[HSE06] HoPaSe₄ (C2/m) (remark: 4f levels left out): calculated lowest direct bandgap = 1.98 eV, calculated SOC-corrected band gap = 1.66 eV, calculated lowest direct bandgap including spin-orbit interaction = 1.80 eV
[r2SCAN] Hf7B4C4 (Immm): nearest-neighbour spacing d(B–B) = 1.83 angstrom, nearest-neighbour bond length d(Hf–C) = 2.21 angstrom, nearest-neighbour bond length d(Hf–B) = 2.44 angstrom
[r2SCAN] Sr₂PdAuN (P4/mmm): ρλ along the worst axis = 38.6 ×10⁻¹⁶ Ω m²
[r2SCAN] Ag₆SF₅ (C2/m): silver 4d density of states at the Fermi energy per eV per silver atom = 0.55, sulfur 3p density of states at the Fermi energy per eV per sulfur atom = 1.80, fluorine 2p density of states at the Fermi energy per eV per fluorine atom = 0.20
[r2SCAN] Pt2NiAl (I4/mmm): DOS at the Fermi level = 0.59 per eV per atom
[r2SCAN] YSeS (Immm): bandgap pressure coefficient α_P = -67.0 meV/GPa, calculated volume deformation potential of the band gap a_V = 3.85 eV, bulk modulus = 57.5 GPa
[r2SCAN] Hf2ZrIr (P4/mmm): spectral width of the hyperbolic regime = 0.00 eV, average interband ε₂ between 800 and 2500 nm = 42
[r2SCAN] USbAs (P4/nmm): reflectivity at 450 nm = 48 %, reflectivity at 550 nm = 51 %, reflectivity at 633 nm = 52 %, reflectivity at 650 nm = 53 %
[HSE06] NiPt₅Te₁₂ (C2/m): largest magnitude of the magnetisation integrated over one Ni-centred atomic sphere = 1.01 μB
[r2SCAN] DyNiGa4 (Cmcm) (remark: metallic, and in good metals electrons carry most of the heat): bulk-to-shear modulus ratio = 1.86, longitudinal sound velocity = 4.54 km s⁻¹, v_t = 2.54 km s⁻¹, average sound velocity = 2.83 km s⁻¹, T_D = 329 K, minimum lattice contribution to the thermal conductivity = 0.82 W m⁻¹ K⁻¹
[r2SCAN+rVV10] Li2YNpTe4 (P2/m), 237Np Mössbauer spectrum: Np isomer shift relative to NpAl₂ = 23 mm/s
[r2SCAN] Ba4GaSn3 (Pmm2): barium 5d density of states at the Fermi energy per eV per barium atom = 0.38, gallium 4s density of states at the Fermi energy per eV per gallium atom = 0.015, gallium 4p density of states at the Fermi energy per eV per gallium atom = 0.91, tin 5s density of states at the Fermi energy per eV per tin atom = 0.010, tin 5p density of states at the Fermi energy per eV per tin atom = 0.15
[r2SCAN+rVV10] C₄₀H₂₄S₂ (P1̄): energy above hull (E_hull) = 191 meV/atom, E_coh per atom = 5.54 eV per atom, density = 1.43 g/cc
[r2SCAN] Ta₃Al₃C (Fd3̄m): electronic density of states N(E_F) with SO coupling = 0.38 per eV per atom, E_coh (SOC) = 6.31 eV per atom
[r2SCAN] Hf6RhAl2 (P-62m): formation energy from the elements = -0.45 eV per atom
[r2SCAN+rVV10] Fr₂LiTaTe₄ (Fddd): energy above hull (E_hull) = 0.0 meV/atom, density = 5.67 g/cc, E_form (SOC) = -0.928 eV per atom